Calculated properties

When NiPtCoMn (space group Pmmm) (+1.5% biaxial strain in the (001) plane, other dimensions held) is calculated with optB86b-vdW, the D(E) averaged from about 0.2 eV below to about 0.2 eV above EF is 1.292 states/eV per atom, the average band velocity magnitude at EF is 2.451 10⁵ m/s, the spin polarization near the Fermi level is 19.26 %, the maximum atom-resolved spin moment is 2.997 μ_B, the total energy per atom referenced to zero strain is 7.578 meV/atom and the mean in-plane stress σ∥ (positive = tensile) is 6.146 GPa.
We ran DFT-PBEsol on AlAu5 (space group P4/mmm) (on the lattice of Pt5Al) and found that its D(E) averaged from about 0.2 eV below to about 0.2 eV above EF is 0.258 states/eV per atom, its Drude plasma energy ħω_p averaged over directions is 7.465 eV, its intraband plasma energy for polarisation parallel to the basal plane is 7.596 eV, its orientation-averaged ρλ product is 9.765 10⁻¹⁶ Ω m², its ρλ perpendicular to the c-axis is 9.133 10⁻¹⁶ Ω m² and its product of resistivity and electron mean free path along the c direction is 11.33 10⁻¹⁶ Ω m².
We ran DFT-r2SCAN on BiAgPb (space group P63mc) and found that its D(E) averaged from about 0.2 eV below to about 0.2 eV above EF is 0.249 states/eV per atom.
When NiIn2 (space group Fm-3m) (-1% biaxial strain in the (001) plane) is calculated with DFT-r2SCAN, the D(E) averaged from about 0.2 eV below to about 0.2 eV above EF is 0.423 states/eV per atom, the average band velocity magnitude at EF is 10.14 10⁵ m/s, the total energy per atom referenced to zero strain is 2.107 meV/atom and the mean in-plane stress σ∥ (positive = tensile) is -1.720 GPa.
When GeSi2C2Sn (space group P3m1) (+1.8% shear strain between [1-100] and [11-20]) is calculated with MVS, the D(E) averaged from about 0.2 eV below to about 0.2 eV above EF is 0.112 states/eV per atom.
When 1T-PdS2 (space group P-3m1) is calculated with rVV10, the D(E) averaged from about 0.2 eV below to about 0.2 eV above EF is 0.337 states/eV per atom and the average band velocity magnitude at EF is 3.954 10⁵ m/s.
When Ga3PSb2 (space group P3m1) (at 1 GPa) is calculated with DFT-PBEsol, the D(E) averaged from about 0.2 eV below to about 0.2 eV above EF is 0.047 states/eV per atom.
When Au4Sc (space group I4/m) is calculated with PBEsol+SOC, the D(E) averaged from about 0.2 eV below to about 0.2 eV above EF is 0.285 states/eV per atom.